{"compound": "NiCuAuZn", "space_group": "F-43m", "method": "DFT-r2SCAN", "density of states at the Fermi level [per eV per atom]": 0.41}
{"compound": "La₄Ti₉Si₄O₃₀", "space_group": "C2/m", "method": "r2SCAN+U", "density of states at the Fermi level [per eV per atom]": 0.040}
{"compound": "V₂Ni₁₃", "space_group": "P-1", "method": "DFT-r2SCAN", "density of states at the Fermi level [per eV per atom]": 0.99}
{"compound": "Sc₄RuAg", "space_group": "P4/mmm", "method": "DFT-r2SCAN", "density of states at the Fermi level [per eV per atom]": 0.72}
{"compound": "C15 Laves phase BaPd₂", "space_group": "Fd-3m", "method": "DFT-r2SCAN", "density of states at the Fermi level [per eV per atom]": 0.19}
{"compound": "YGa₄", "space_group": "P2₁/m", "method": "DFT-r2SCAN", "density of states at the Fermi level [per eV per atom]": 0.23}
{"compound": "PbCrO₃", "space_group": "Pm-3m", "method": "r2SCAN+U", "density of states at the Fermi level [per eV per atom]": 0.51}
{"compound": "Ir₂ZnIn₂", "space_group": "C2/c", "method": "DFT-r2SCAN", "density of states at the Fermi level [per eV per atom]": 0.38}
{"compound": "Sc3CuSe", "space_group": "Cmcm", "method": "DFT-r2SCAN", "density of states at the Fermi level [per eV per atom]": 0.57}
{"compound": "ScZrRhAu", "space_group": "P4mm", "method": "DFT-r2SCAN", "density of states at the Fermi level [per eV per atom]": 0.83}
{"compound": "CaRu₂SiAs", "space_group": "I4mm", "method": "DFT-r2SCAN", "density of states at the Fermi level [per eV per atom]": 0.55}
{"compound": "Ti₃In₅", "space_group": "P2₁/m", "method": "DFT-r2SCAN", "density of states at the Fermi level [per eV per atom]": 0.54}